Calculated properties

compound; method; electron work function [eV]
tetragonal CuO4Rh2(001) surface; r²SCAN; 4.7